Calculations on C2MoTi (space group R-3m) (under 9 GPa) with DFT (LDA) yield a density of states within about 0.2 eV of the Fermi level of 0.308 states/eV per atom and a mean Fermi velocity of 5.646 10⁵ m/s.
Calculations on AlSb (space group Cmcm) with DFT-PBE (remark: doubtful: it relaxed to a cell whose proportions differ from the given one's by over 8%) yield a density of states within about 0.2 eV of the Fermi level of 0.393 states/eV per atom, a mean Fermi velocity of 7.586 10⁵ m/s and an energy relative to the zinc blende structure of 196.5 meV/atom.
Calculations on AuBe5-type ZrNi5 (space group F-43m) (-2.4% biaxial strain in the (111) plane, other dimensions held) with DFT-PBE yield a density of states within about 0.2 eV of the Fermi level of 1.111 states/eV per atom, a spin polarisation near the Fermi level of -17.27 %, a largest spin moment on one atom of 0.214 μB, an energy relative to the unstrained cell of 21.30 meV/atom and a mean in-plane stress, positive in tension of -11.72 GPa.
With DFT-PBE, we obtain for AsIn2N (space group P-4m2) (fixed In2NP cell) (remark: doubtful) a density of states within about 0.2 eV of the Fermi level of 0.123 states/eV per atom.
Calculations on manganese telluride (MnTe) (space group P63/mmc) ((0001) plane strained biaxially by +2.4%) with DFT-PBE yield a density of states within about 0.2 eV of the Fermi level of 1.208 states/eV per atom, a mean Fermi velocity of 2.315 10⁵ m/s, a spin polarisation near the Fermi level of -35.03 % and a largest spin moment on one atom of 2.378 μB. In the lab, unstrained MnTe (NiAs type, P63/mmc) shows an ordered moment of 5 μB (for Mn).
With DFT-PBEsol, we obtain for AuCrV2 (space group P4/mmm) a density of states within about 0.2 eV of the Fermi level of 1.072 states/eV per atom and a mean Fermi velocity of 2.671 10⁵ m/s.
With optB88-vdW, we obtain for molybdenum (Mo) a density of states within about 0.2 eV of the Fermi level of 0.638 states/eV per atom and a mean Fermi velocity of 7.975 10⁵ m/s.
With MS2, we obtain for AuCu2In2Ni (space group P-6m2) a density of states within about 0.2 eV of the Fermi level of 0.325 states/eV per atom.
With MS2, we obtain for MoN2Ti3 (space group Imm2) (+0.75% [010] uniaxial strain) a density of states within about 0.2 eV of the Fermi level of 0.709 states/eV per atom.
Calculations on NbSi4Zr (space group F222) with revPBE yield a density of states within about 0.2 eV of the Fermi level of 0.229 states/eV per atom.
With DFT-PBEsol, we obtain for ordered PTe0.5Se0.5 (space group R-3m) a density of states within about 0.2 eV of the Fermi level of 0.470 states/eV per atom.
Calculations on CrGeTe2 (space group Pnnm) ((001) plane strained biaxially by -0.8%) with BLYP yield a density of states within about 0.2 eV of the Fermi level of 0.251 states/eV per atom, a spin polarisation near the Fermi level of 99.18 % and a largest spin moment on one atom of 3.810 μB.